Calculated properties

BeKLuS3 (space group No. 63)
functional: r2SCAN+rVV10
net magnetization: 0.00 μB per atom

rubidium tin trichloride (space group No. 14)
functional: r2SCAN+rVV10
mass density: 3.36 g/cm^3
E_hull (compound itself excluded from the hull): -3 meV atom⁻¹
cohesive energy per atom: 3.34 eV atom⁻¹

rock-salt nickel oxide
functional: derived from r2SCAN+U and from harmonic phonons (PBEsol)
harmonic volumetric lattice heat capacity CV/V at 298 K (PBEsol): 3.85 MJ/(m³·K)

FeLi2O4V (space group No. 1)
functional: r2SCAN+U
mass density: 4.33 g/cm^3
E_hull (compound itself excluded from the hull): 29 meV atom⁻¹

AsRhS (space group No. 31)
functional: r²SCAN
mean atomic volume: 16.8 Å³/atom

Ge2InNd2 (space group No. 127)
functional: PBEsol, harmonic
PBEsol highest phonon frequency ω_max: 221 1/cm
most negative imaginary-mode wavenumber calculated with the PBEsol functional (0 if none): 0 1/cm
minimum PBEsol ω_opt at Γ (< 0 if imaginary): 67 1/cm
average Ge vibrational frequency (PBEsol): 145 1/cm
Ge RMS thermal displacement per Cartesian direction at 298 K from PBEsol: 0.092 Å
Ge RMS thermal displacement per Cartesian direction at 0 K from PBEsol: 0.0431 Å

AlCNb2 MAX phase
functional: r²SCAN
ΔHf: -0.60 eV atom⁻¹

Lu2Ir2B (space group Immm)
functional: PBEsol
net magnetization: 0.00 μB per atom

Hf2(CN2)N2 (space group P-3m1)
functional: r²SCAN
mass density: 8.20 g/cm^3
E_hull (compound itself excluded from the hull): -41 meV atom⁻¹
cohesive energy per atom: 6.93 eV atom⁻¹

AsHO4Zn2 (space group No. 1)
functional: G₀W₀@r2SCAN
minimum over k of Ec(k) − Ev(k) in r2SCAN-based G0W0: 6.48 eV
r2SCAN-based G0W0 direct–fundamental gap difference: 0.14 eV

GeLiMgPt (space group No. 216)
functional: r²SCAN
ΔHf: -0.65 eV atom⁻¹

Y2CBi (space group P63/mmc)
functional: r²SCAN
mass density: 7.26 g/cm^3
E_hull (compound itself excluded from the hull): 61 meV atom⁻¹
cohesive energy per atom: 5.27 eV atom⁻¹
electronic DOS g(EF): 0.29 per eV per atom

CdCu2La2 (space group No. 127)
functional: PBEsol
ΔHf: -0.22 eV atom⁻¹

YGeTe4 (space group P4/nmm)
functional: r2SCAN+D4, from the optical spectrum
Drude plasma frequency: 4.80 eV

IrLi2Ni2Si (space group No. 164)
functional: PBE
calculated energy band gap: 0.00 eV

F7N2Sb (space group No. 8)
functional: r2SCAN+D4
mean atomic volume: 13.8 Å³/atom

OZr3 (space group No. 167)
functional: linear response in PBEsol
λe-ph: 0.22

BrClGe (space group No. 62)
functional: r2SCAN+rVV10
wavenumber of the softest optical phonon: -19 1/cm
highest Γ-point phonon frequency including LO–TO splitting: 266 1/cm

Rh2BeZn (space group P4/mmm)
functional: PBEsol
300 K nanowire resistivity for a square cross section 8 nm on a side: 15.2 uOhm cm

Li2GeS3 (space group Cmc21)
functional: r²SCAN
remark: without LO-TO splitting
highest Γ-point phonon frequency: 438 1/cm

chalcopyrite AgInSe2 (space group I-42d)
functional: HSE06+D3
ΔHf: -0.48 eV atom⁻¹
measured: formation enthalpy -241.8 kJ/mol

B6CsO12Sb (space group No. 148)
functional: r2SCAN+rVV10
mass density: 3.59 g/cm^3
cohesive energy per atom: 6.21 eV atom⁻¹

ScC2O3 (space group P-1)
functional: r2SCAN+rVV10
ΔHf: -1.88 eV atom⁻¹

Cd5O20PbTi7 (space group No. 1)
functional: LDA
mean atomic volume: 10.8 Å³/atom